Computed values

Sc₆As₂S in C2/m, (110) slab, 14.1 Å film
functional: optPBE-vdW
work function: 3.59 eV

Sc₄SbP₂S in Cmmm
functional: LAK
remark: doubtful: it includes the strain energy of another functional's geometry
formation energy: -1.49 eV/atom

YSiTe3 in P-31m, Cl substituting for Te, 1 in 18
functional: HSE06+D3(BJ)
computed widest gap near the Fermi level: 1.289 eV
computed gap between filled and empty levels: 0.000 eV

AgGe2As3 in Cc, (010) surface, 12.2 Å film
functional: HSE06
computed band gap: 0.42 eV

ScIn₂AlN₄ in R3̄m, neutral Nᵢ defect, 32-atom cell
functional: PBEsol
largest shift of a host atom: 0.589 Å

BaScSi in P4/nmm, (101) slab, 8.0 Å film
functional: LDA
density of states within about 0.2 eV of the Fermi level: 1.048 states/eV per atom

Ba₃LaO₄ in C2/m, (010) slab, 9.4 Å film
functional: HSE06
work function: 2.50 eV

LaPt3Al2 in P6/mmm, neutral Al vacancy, 36-atom cell, from the pure elements
functional: r²SCAN+SOC
remark: doubtful: it includes the strain energy of another functional's geometry
formation energy: 1.99 eV

Na₂AgCl₃ in I4/mmm
functional: HSE06
lattice constant a: 3.979 Å
lattice constant c: 16.87 Å
density: 3.235 g/cm³
mean distance to the nearest neighbour: 2.794 Å
shortest distance between two atoms: 2.785 Å

Ti6PdSn in Pm-3, neutral Sn-on-Ti antisite, 32-atom cell, from the pure elements
functional: HSE06
remark: doubtful: it includes the strain energy of another functional's geometry
formation energy: 0.15 eV

CaTeO4 in I41/a, neutral Ca interstitial, 24-atom cell, from the pure elements
functional: MACE-MPA-0 (machine-learned potential)
formation energy: -2.82 eV

K₂PbSSe in P2₁/m
functional: LDA
remark: doubtful: it includes the strain energy of another functional's geometry
formation energy: -0.91 eV/atom

Ta4AlGe in I422
functional: PBEsol
remark: without LO-TO splitting
highest zone-center phonon: 427 cm-1

HfTaC₂ in R3̄m
functional: rev-vdW-DF2
density of states within about 0.4 eV of the Fermi level: 0.268 states/eV per atom

PtPbAsO₆ in P312
functional: PBEsol
lattice constant a: 5.094 Å
lattice constant c: 5.080 Å

Ta2Nb2Se3S3 in Pm
functional: PET-OMat-S (machine-learned potential)
transverse speed of sound in a polycrystal: 2.296 km/s
elastic Debye temperature: 282.4 K

CaB₂SiO₆ in R3̄, Ga_B defect, 12.5% Ga
functional: HSE06
computed widest gap near the Fermi level: 7.017 eV
computed gap between filled and empty levels: 7.017 eV

Cs₂K₄I₅Br in Amm2
functional: MS-PBEl
remark: doubtful: it includes the strain energy of another functional's geometry
energy of mixing from CsK2Br3 and CsK2I3 in the I4/mmm structure: 7.615 meV/atom

Rb in I4/mmm, (001) surface, 10.7 Å film
functional: PBEsol
remark: doubtful
density of states within about 0.2 eV of the Fermi level: 1.157 states/eV per atom

NaHS in R3m, P_S defect, 1 in 12
functional: r²SCANh
computed widest gap near the Fermi level: 3.033 eV
computed gap between filled and empty levels: 0.000 eV
net spin moment of the cell: 1 μB
largest spin moment on one atom: 0.374 μB

Mg₃Se₂Te in Cc, Sb_Se defect (site 1 of 2), 1 in 16
functional: mBJ
net spin moment of the cell: 1 μB
largest spin moment on one atom: 0.283 μB

Ca6NiAs2 in P-62m, neutral Ni-on-As antisite, 27-atom cell
functional: PBEsol+DMFT
largest lasting moment of a d shell in the paramagnet: 0.042 μB
largest instantaneous moment of a d shell: 0.873 μB

MgZrNi2, (010) film, about 10 Å thick (on the ordered crystal's own axes)
functional: PBEsol
density of states within about 0.2 eV of the Fermi level: 0.815 states/eV per atom

Mg₂YGa₄ in C2/c, (001) slab, 8.7 Å film
functional: HSE06
density of states within about 0.2 eV of the Fermi level: 0.460 states/eV per atom

Sc₅CoAg₄ in P4/mmm, (101) slab, 9.6 Å film
functional: HSE06
density of states within about 0.2 eV of the Fermi level: 0.504 states/eV per atom
spin polarisation near the Fermi level: -10.57 %
largest spin moment on one atom: 1.666 μB

cubic perovskite RbMnCl₃, neutral V_Cl defect, 40-atom cell
functional: HSE06
computed widest gap near the Fermi level: 3.705 eV
computed gap between filled and empty levels: 0.430 eV
net spin moment of the cell: 1 μB
largest spin moment on one atom: 4.533 μB

GdPdSb, (10-10) film, about 8 Å thick
functional: r²SCAN
magnetic moment: 2.34 μB/atom

ZrPd₁₄Au in P4/mmm, neutral Cᵢ defect, 32-atom cell, from the pure elements
functional: GAM
remark: doubtful: it includes the strain energy of another functional's geometry
formation energy: 1.73 eV

TiAuAl in F-43m, (110) surface, 12.8 Å film
functional: HSE06
remark: doubtful: it includes the strain energy of another functional's geometry
surface energy: 1.97 J/m2

YInSe₃ in R3̄, neutral Inᵢ defect, 30-atom cell
functional: r²SCAN
largest shift of a host atom: 0.230 Å

CrRu₅Si₄ in P4/mmm
functional: HSE06
remark: not the ground state; doubtful: it includes the strain energy of another functional's geometry
formation energy: -0.68 eV/atom

ZrHf₂Se in Cmcm
functional: r²SCAN+SOC
volume: 20.2 Å³/atom